Calculated properties

Cu₄Pt₄Pd [I4/mmm, No. 139]
functional: DFT (r2SCAN)
interband ε2 (3 eV): 12
interband ε2 (5 eV): 5.0

BiPtMg₃ [P2₁/m, No. 11]
functional: DFT (r2SCAN)
interband ε2 (0.5 eV): 20
interband ε2 (0.75 eV): 15
interband ε2 (1 eV): 16
interband ε2 (1.25 eV): 18
interband ε2 (1.5 eV): 20
interband ε2 (2 eV): 25

Fe₄MnSc [F4̄3m, No. 216]
functional: DFT (r2SCAN)
interband ε2 (3 eV): 13
interband ε2 (5 eV): 8.7

Cu₄Sc₃Ge₂ [P6̄2m, No. 189]
functional: DFT (r2SCAN)
interband ε2 (0.5 eV): 21
interband ε2 (0.75 eV): 19
interband ε2 (1 eV): 22
interband ε2 (1.25 eV): 17
interband ε2 (1.5 eV): 18
interband ε2 (2 eV): 20

Co₂TiSc [P4/mmm, No. 123]
functional: DFT (r2SCAN)
interband ε2 (3 eV): 20
interband ε2 (5 eV): 10

Mn₄ZrMg [F4̄3m, No. 216]
functional: DFT (r2SCAN)
interband ε2 (0.5 eV): 87
interband ε2 (0.75 eV): 61
interband ε2 (1 eV): 49
interband ε2 (1.25 eV): 32
interband ε2 (1.5 eV): 29
interband ε2 (2 eV): 22

InPt₆Y [P4/mmm, No. 123]
functional: DFT (r2SCAN)
interband ε2 (3 eV): 13
interband ε2 (5 eV): 8.1

Au₆CuCa₂ [P3̄m1, No. 164]
functional: DFT (r2SCAN)
interband ε2 (0.5 eV): 84
interband ε2 (0.75 eV): 47
interband ε2 (1 eV): 32
interband ε2 (1.25 eV): 22
interband ε2 (1.5 eV): 23
interband ε2 (2 eV): 12

Ta2FeGa3 [P63/mmc]
functional: DFT (r2SCAN)
interband ε2 (3 eV): 17
interband ε2 (5 eV): 11

NbSc₃N₄ [Cmmm, No. 65]
functional: DFT (r2SCAN)
interband ε2 (3 eV): 3.7
interband ε2 (5 eV): 5.7

GaZnSc₄O [Cmcm, No. 63]
functional: DFT (r2SCAN)
interband ε2 (0.5 eV): 15
interband ε2 (0.75 eV): 41
interband ε2 (1 eV): 42
interband ε2 (1.25 eV): 36
interband ε2 (1.5 eV): 23
interband ε2 (2 eV): 18

ordered Zr₁.₅Ti₀.₅In [Cmmm, No. 65]
functional: DFT (r2SCAN)
interband ε2 (0.5 eV): 85
interband ε2 (0.75 eV): 46
interband ε2 (1 eV): 35
interband ε2 (1.25 eV): 36
interband ε2 (1.5 eV): 33
interband ε2 (2 eV): 23